Task: estimate the r²SCAN result for CuZn2AlSe4 in I-4.
Answer: optical dielectric constant calculated with r2SCAN 6.71

Task: estimate the r²SCAN with independent particles and HSE06's gap, where absorption reaches 1 per μm result for LiLuGe2O6 in P-31c (gap: HSE06, wavelength: 589, thickness: 500) (remark: by direct transitions alone, 0.22 eV above the indirect gap).
Answer: optical absorption edge taken at α = 1 μm⁻¹ 6.34 eV

Task: estimate the r²SCAN result for Sr₂MnGaO₅ in P1.
Answer: crystallographic density D_x 5.26 g/cm³, formation energy ΔE_cp relative to the most competing phases 48 meV atom⁻¹ and crystal binding energy relative to isolated atoms 5.22 eV atom⁻¹

Task: estimate the GGA-PBE result for cubic CoZrF₆.
Answer: formation energy per atom -2.99 eV atom⁻¹

Task: estimate the HSE06 with spin-orbit coupling result for Tl₂HgGeTe₄ in I4̄2m.
Answer: HSE06 direct–fundamental gap difference including SOC 0.23 eV and E_g(HSE06) − E_g(HSE06+SOC) 0.08 eV

Task: estimate the r²SCAN result for Be(BF4)2 in P4/ncc.
Answer: net magnetic moment μ 0.00 Bohr magnetons per atom

Task: estimate the r²SCAN+U result for LiFe2SbO6 in Pnn2.
Answer: net magnetic moment μ 0.00 Bohr magnetons per atom

Q: What does r²SCAN+rVV10 give for NaAs₂O₃Cl in R3m?
A: The crystallographic density D_x is 3.56 g/cm³, the formation energy ΔE_cp relative to the most competing phases is 50 meV atom⁻¹ and the crystal binding energy relative to isolated atoms is 3.94 eV atom⁻¹.

Q: What does r²SCAN+rVV10 give for KAuTe in P6₃/mmc?
A: The elastic shear modulus is 18.3 GPa and the Young's modulus is 46.5 GPa.

Q: What does r²SCAN give for LaCeIr₄P₄ in P4mm?
A: The bulk modulus is 186 GPa.

Q: What does r²SCAN+rVV10 give for LaAuSb in P6₃/mmc?
A: The bulk modulus is 74 GPa.

Q: What does r²SCAN give for YPt₂Tl in P6₃/mmc?
A: The volume is 20.7 Å3/atom.

Q: What does r²SCAN give for ScCu₄Be in R3m?
A: The bulk modulus is 135 GPa.

Task: estimate the r²SCAN result for ThIn in P4/mmm.
Answer: formation energy per atom -0.38 eV atom⁻¹

Q: What does HSE give for LaTaO₄ in I4₁/amd?
A: The calculated E_gap is 6.07 eV.

Task: estimate the HSE result for LiAgIn₂S₄ in Pc.
Answer: calculated E_gap 2.44 eV